tetragonal Al2AsP (space group P-4m2)
functional: WC
remark: doubtful: it includes the strain energy of another functional's geometry
excess enthalpy over a mechanical mixture of F-43m AlP and F-43m AlAs: 6.579 meV atom⁻¹